Calculated properties

gaseous LaCp2(NHtBu) was studied in PBE0-D3(BJ), where its shortest La-C bond length (center to ligand) equals 2.798 Å, its maximum La-C distance between the central atom and its ligands equals 2.832 Å, its La-N internuclear separation (center-ligand) equals 2.271 Å, its intrinsic atomic orbital (IAO) charge of the central La atom equals 1.15 e and its QTAIM atomic charge q(La) at the central atom equals 1.94 e.